{"formula": "elementary step NH₃* + Cl* → NH₂* + HCl* on Al/Sc-terminated Al₃Sc(111)", "xc": "harmonic transition-state theory on optB88-vdW//rev-vdW-DF2", "remark": "the same calculation in rev-vdW-DF2 missed its lab check on barriers", "log10 of the forward reaction rate per site in s⁻¹ at unit coverages and 200 °C": -3.1, "log10 of the forward reaction rate per site in s⁻¹ at unit coverages and 300 °C": -0.5, "log10 of the forward reaction rate per site in s⁻¹ at unit coverages and 400 °C": 1.3, "log10 of the backward rate constant in site⁻¹ s⁻¹ at 300 °C and unit coverages": 10.0}
{"formula": "silicon carbide", "sg": "F4̄3m", "case": "mode I cleavage on (111), interlayer spacing 1.89 Å at the cut, Si termination on one face and C on the other", "xc": "DFT (r2SCAN)", "remark": "not checked against measurements", "ideal cleavage strength (rigid separation) [GPa]": 57.8, "opening displacement at peak traction [angstrom]": 0.51}
{"formula": "tBuSH adsorbed on α-cristobalite SiO2(101) with 4.9 single silanols per nm²", "case": "coverage 0.61 per nm², intact", "xc": "r2SCAN+rVV10", "substrate deformation energy E_def,sub [eV]": 0.12, "E_def(adsorbate) [eV]": 0.00, "interaction energy between the distorted adsorbate and distorted surface [eV]": -0.75, "dispersion component of the adsorption energy from the nonlocal correlation functional [eV]": -0.24}
{"formula": "the gas-phase dissociation TiCl3(NEt2)⁺ → TiCl2(NEt2)⁺ (rearranged) + Cl", "xc": "ωB97M-V//ωB97X-D3(BJ)", "remark": "not checked against measurements; the ion is at best metastable", "energy change on dissociation at 0 K [eV]": 2.86}
{"formula": "HfO₂/SiO₂/Si(110)", "case": "Si atom (bonded to 3 O at 1.62 to 1.64 Å and 1 Si at 2.36 Å; 1.3 Å from the defect's centre; 2.3 Å into the amorphous SiO2 from the SiO2/HfO2 interface nearest the channel's upper face) at an O vacancy (charge 0; 1.6 Å into the amorphous SiO2 from the SiO2/HfO2 interface nearest the channel's upper face) in a stack", "xc": "PBEsol ΔSCF on HSE06 geometries", "remark": "atoms' shifts narrowly missed their lab check; one small model of the interface; the frozen core made Si's shifts 12% too large in test molecules", "E_B(Si 2p, with defect) − E_B(Si 2p, same atom without defect) [eV]": -0.56, "Si 2p ΔBE, initial-state part (with defect minus without, same atom) [eV]": -0.16, "contribution of final-state screening to the silicon 2p XPS shift compared with the same atom without the defect [eV]": -0.40}
{"formula": "gaseous SnH3(OtBu)", "xc": "PBE0-D3(BJ)", "smallest Sn-H interatomic distance, central atom to ligand [angstrom]": 1.702, "longest Sn–H coordination distance at the Sn center [angstrom]": 1.712, "Sn-L bond length (L bound through O) [angstrom]": 1.969, "partial charge on the central Sn from IAO population analysis [e]": 0.93, "net Bader charge on the Sn center [e]": 1.68}
{"formula": "NiF₂ (110)", "case": "reaction Ni* + F* + HCl(g) → NiCl* + HF(g) at a top Ni atom (originally bonded to 5 F), periodic surface cell, 1.20 nm² in area", "xc": "HSE06-D3(BJ)//r2SCAN+rVV10", "remark": "not checked against measurements; a state may be metastable", "reaction energy for uptake of the ligand [eV]": 0.01}
{"formula": "reaction Mo(CH3NCH2)* → Mo* + CH3NCH2* on Si-terminated hexagonal MoSi2(10-11)", "xc": "rev-vdW-DF2", "remark": "this method puts whole depositions too far uphill", "ΔE_r (each adsorbed species calculated separately) [eV]": 0.15}
{"formula": "zero-bias MIM junction of FE Hf₀.₅Zr₀.₅O₂(111) (Pca2_1) with Ru(0001) on both sides", "case": "6 cation planes thick, ordered alloy, hcp Ru strained to fit the film, abrupt single-domain model, polarization counted from cubic fluorite, polarized from bottom to top, with one O vacancy just above cation plane 5 from the bottom (by its place in the cubic fluorite), on a site that is fourfold in the bulk, one per 45 Å², neutral cell, planes counted from the interface that the polarization points away from", "xc": "r2SCAN+rVV10", "remark": "not checked against measurements", "out-of-plane polar offset Δz(cation–anion) at cation plane 1 [angstrom]": 0.12, "out-of-plane polar offset Δz(cation–anion) at cation plane 2 [angstrom]": 0.15, "out-of-plane polar offset Δz(cation–anion) at cation plane 3 [angstrom]": 0.14, "out-of-plane polar offset Δz(cation–anion) at cation plane 4 [angstrom]": 0.16, "out-of-plane polar offset Δz(cation–anion) at cation plane 5 [angstrom]": 0.15, "out-of-plane polar offset Δz(cation–anion) at cation plane 6 [angstrom]": 0.46}
{"formula": "rutile-structured TiO₂ with Ti-site co-substitution of 4 Al and 4 Sb per 8-f.u. supercell", "case": "stress-free P4̄21m cell, most stable atomic arrangement found", "xc": "DFT-PBEsol", "remark": "not checked against measurements", "calculated bandgap energy [eV]": 1.63}
{"formula": "TiAl3", "sg": "I4/mmm", "case": "Na on Al's site, the lowest of the inequivalent sites, rich limits set by the pure elements or spontaneous vacancies, ignoring other compounds", "xc": "RPBE on r2SCAN geometries", "remark": "not checked against measurements", "heat of solution of bulk sodium at the Ti-rich limit [eV]": 2.04, "heat of solution of bulk sodium at the Al-rich limit [eV]": 2.56}
{"formula": "amorphous In-Ga-Zn oxide (In:Ga:Zn = 5:1:6)", "case": "O atom (neighbours Ga at 1.83 Å (which has 4 O), In at 2.07 Å (5 O), In at 2.19 Å (6 O)), defect-free, quenched sample 2, 1 eV broadening, energy scale calibrated to ZnO's measured peak", "xc": "r2SCAN with a full core hole", "remark": "not checked against measurements; a learned potential made the glass", "peak absorption cross section at the oxygen K edge (1st peak out of 2) [Mb]": 1.02, "cross section at the 2nd of 2 maxima in the O K-edge NEXAFS [Mb]": 0.75}